AlH3Cl(ads) on RuAl(110) with Al/Ru termination
functional: RPBE//rev-vdW-DF2
remark: the same calculation in rev-vdW-DF2 missed its lab check
energy of formation from Al(s), HCl(g) and H2(g): -2.93 eV

the reaction CH3NC(CH3)N* → CH3CNCH3* + N* on Sc/Si-terminated ScSi(010) (axes c < a < b)
functional: rev-vdW-DF2
remark: not checked against measurements
reaction energy with each species adsorbed separately: 0.52 eV